Crystal; Space group; Functional; Remark; Result
Ga6AuY; #123; r2SCAN; -; formation enthalpy -0.34 eV atom⁻¹
C2H3N3O4SZn; #2; r2SCAN+rVV10; -; formation enthalpy -0.73 eV atom⁻¹
CsCl-type CuTi; -; r2SCAN; -; "saturation magnetic polarisation J_s 0.40 T; spin polarization at E_F -44 %"
WZnMg2N4; #121; r2SCAN; -; "electron effective mass in the ab plane 0.37 mₑ; electron mass parallel to the c-axis 3.8 mₑ"
Ni9NbSi2; #123; r2SCAN; -; "optical absorption per unit volume of a small spherical particle in water between 400 and 700 nm 12 μm²/μm³; optical absorption per unit volume of a small spherical particle in water between 700 and 1350 nm 2.7 μm²/μm³"
CrHfSi; #129; r2SCAN; -; "average Bader volume of Hf 14.9 Å^3; average Bader volume of Cr 12.4 Å^3; average Bader volume of Si 20.8 Å^3"
Mo3CsTe3; #176; r2SCAN+rVV10; metallic, and in good metals electrons carry most of the heat; "K/μ 1.72; longitudinal wave velocity 2.93 km s⁻¹; sound velocity v_T (shear mode) 1.68 km s⁻¹; v_m 1.86 km s⁻¹; Debye temperature (Θ_D) 180 K; minimum lattice thermal conductivity κ_min 0.37 W/m·K"
Na3Ag2Sn4; C2/m; r2SCAN; -; "Fermi-level DOS projected onto Ag 4d orbitals (per eV per Ag atom) 0.032; Fermi-level DOS projected onto Sn 5s orbitals (per eV per Sn atom) 0.033; Fermi-level DOS projected onto Sn 5p orbitals (per eV per Sn atom) 0.30"
PdRuNb; #63; r2SCAN; -; "bare plasma frequency ω_pl 4.41 eV; root mean square (RMS) electron velocity on the Fermi surface 3.99 ×10⁵ m/s; ρλ 11.4 ×10⁻¹⁶ Ω m²; minimum plasma energy ħω_p 2.62 eV; ħω_p (max) 5.23 eV; ρ × λ (best axis) 8.56 ×10⁻¹⁶ Ω m²"
Be2SrTl2F8; #5; r2SCAN+rVV10; -; "V_zz at the Be nucleus -0.06 ×10²¹ V/m²; η_Q(Be) 1; Be quadrupolar coupling constant C_Q (absolute value) 0.077 MHz; highest zero-field quadrupole resonance frequency of the Be nuclei 0.044 MHz"
AlScCu2O4; #164; r2SCAN; -; "electron effective mass m_n* (density of states) 0.73 mₑ; conduction-band effective DOS at room temperature 1.5e+19 cm⁻³; energy distance from the lowest conduction band to the next 1.41 eV; hole effective mass m_p* 2.7 mₑ; effective hole mass for density of states calculations 17 mₑ; valence-band effective DOS at room temperature 1.7e+21 cm⁻³"
Ga2Pt2La; #139; r2SCAN; -; "bare conduction-electron plasma energy E_p 5.73 eV; lowest plasmon frequency 13.34 eV; −Re(ε)/Im(ε) at a wavelength of 633 nm 0.58; solar absorptance of an opaque sample 36 %; T_vis of a 10 nm film 47 %; spectral width of the hyperbolic regime 0.00 eV"
MgHTe; #12; r2SCAN+rVV10; -; formation enthalpy -0.63 eV atom⁻¹
PdAu2; I4/mmm; r2SCAN; metallic, and in good metals electrons carry most of the heat; "K/μ 5.84; longitudinal wave velocity 3.47 km s⁻¹; sound velocity v_T (shear mode) 1.30 km s⁻¹; v_m 1.47 km s⁻¹; Debye temperature (Θ_D) 172 K; minimum lattice thermal conductivity κ_min 0.52 W/m·K"
WMgBaF7; #14; r2SCAN+U; -; "maximum spin moment within an atomic sphere 1.47 Bohr magnetons; min E(other magnetic orders) − min E(altermagnetic orders) -0.5 meV per magnetic atom"
CsAcSe2O8; #147; r2SCAN; -; "V_zz at the Se nucleus -5.98 ×10²¹ V/m²; η_Q(Se) 0.00"